DFT-r2SCAN predicts that SrCaPtGa (No. 38) has a reflectance (λ = 450 nm) of 45 %, a reflectance (λ = 550 nm) of 47 %, a reflectance (λ = 633 nm) of 55 % and a reflectance (λ = 650 nm) of 56 %.

DFT-r2SCAN predicts that Sr2Pd3AuSn4 (P-4m2) has a reflectance (λ = 450 nm) of 48 %, a reflectance (λ = 550 nm) of 62 %, a reflectance (λ = 633 nm) of 68 % and a reflectance (λ = 650 nm) of 69 %.

DFT-r2SCAN predicts that Ta2Ni (No. 69) has a reflectance (λ = 450 nm) of 51 %, a reflectance (λ = 550 nm) of 62 %, a reflectance (λ = 633 nm) of 65 % and a reflectance (λ = 650 nm) of 65 %.

DFT-r2SCAN predicts that ZrCu4 (No. 87) has a reflectance (λ = 450 nm) of 50 %, a reflectance (λ = 550 nm) of 53 %, a reflectance (λ = 633 nm) of 56 % and a reflectance (λ = 650 nm) of 57 %.